DFT results

We ran r2SCAN on NZr3 [P-31c] and found that its volume is 18.4 Å³ per atom.
We ran r2SCAN on a C_F center (2-fold site) in Ag5CaF8 [I-4] (1 in 16) and found that its substitution energy is 5.11 eV.